DFT results

| compound | symmetry | system | functional | remark | result |
|---|---|---|---|---|---|
| ordered Hf₀.₅Zr₀.₅O₂ | No. 7 | Ta–vacancy complex (TaHf–VHf), polar orthorhombic, layer-by-layer Hf/Zr ordering on (001), defect charge -1 | r2SCAN meta-GGA | such values missed their lab check | initial-state ΔBE(O 1s) vs. defect-free crystal (single atom at r = 3.8 Å from defect center) 0.12 eV; initial-state ΔBE(O 1s) vs. defect-free crystal (single atom at r = 4.8 Å from defect center) -0.07 eV |
| baddeleyite-type hafnium oxide | - | Ca–F complex (CaHf–FO), net charge -1, at the O lattice position having 3 Hf atoms 2.04 to 2.14 Å away | r2SCAN meta-GGA | such values missed their lab check | initial-state ΔBE(O 1s) vs. defect-free crystal (single atom at r = 2.2 Å from defect center) -0.47 eV; initial-state ΔBE(O 1s) vs. defect-free crystal (single atom at r = 2.3 Å from defect center) -0.77 eV; initial-state ΔBE(O 1s) vs. defect-free crystal (single atom at r = 2.4 Å from defect center) -0.68 eV; initial-state ΔBE(O 1s) vs. defect-free crystal (single atom at r = 2.7 Å from defect center) -0.69 eV; initial-state ΔBE(O 1s) vs. defect-free crystal (single atom at r = 2.9 Å from defect center) -0.64 eV; initial-state ΔBE(O 1s) vs. defect-free crystal (single atom at r = 3.1 Å from defect center) -0.09 eV |
| corundum (alumina) | - | La–H complex (La_Al–Hᵢ), q = +1 | r2SCAN meta-GGA | such values missed their lab check | initial-state ΔBE(O 1s) vs. defect-free crystal (single atom at r = 1.0 Å from defect center) 2.09 eV; initial-state ΔBE(O 1s) vs. defect-free crystal (single atom at r = 2.0 Å from defect center) 0.09 eV; initial-state ΔBE(O 1s) vs. defect-free crystal (single atom at r = 2.3 Å from defect center) 0.07 eV; initial-state ΔBE(O 1s) vs. defect-free crystal (single atom at r = 2.4 Å from defect center) 0.12 eV; initial-state ΔBE(O 1s) vs. defect-free crystal (single atom at r = 2.7 Å from defect center) 0.40 eV; initial-state O 1s core-level binding-energy shift relative to the perfect crystal (single atom 2.8 Å from the defect center, lower value of the 2 inequivalent sites at that distance) 0.02 eV |
| hexagonal lanthanum oxide | - | Al–Hf complex (AlLa–HfLa), q = -1 | r2SCAN meta-GGA | such values missed their lab check | initial-state ΔBE(O 1s) vs. defect-free crystal (single atom at r = 1.3 Å from defect center) 0.26 eV; initial-state ΔBE(O 1s) vs. defect-free crystal (single atom at r = 1.4 Å from defect center) 0.21 eV; initial-state O 1s core-level binding-energy shift relative to the perfect crystal, averaged over 2 atoms 2.7 Å from the defect center 0.21 eV; initial-state O 1s core-level binding-energy shift relative to the perfect crystal, averaged over 2 atoms 2.9 Å from the defect center 0.08 eV; initial-state ΔBE(O 1s) vs. defect-free crystal (single atom at r = 3.6 Å from defect center) 0.42 eV; initial-state O 1s core-level binding-energy shift relative to the perfect crystal, averaged over 2 atoms 3.7 Å from the defect center -0.29 eV |
| monoclinic zirconia | - | N–Ti complex (NO–TiZr), net charge -1, at the O lattice position having 4 Zr atoms 2.15 to 2.27 Å away | r2SCAN meta-GGA | such values missed their lab check | initial-state ΔBE(O 1s) vs. defect-free crystal (single atom at r = 3.2 Å from defect center) -0.15 eV; initial-state O 1s core-level binding-energy shift relative to the perfect crystal, averaged over 2 atoms 3.4 Å from the defect center -0.18 eV; initial-state ΔBE(O 1s) vs. defect-free crystal (single atom at r = 3.5 Å from defect center) -0.16 eV; initial-state ΔBE(O 1s) vs. defect-free crystal (single atom at r = 3.7 Å from defect center) -0.15 eV; initial-state ΔBE(O 1s) vs. defect-free crystal (single atom at r = 4.7 Å from defect center) -0.28 eV |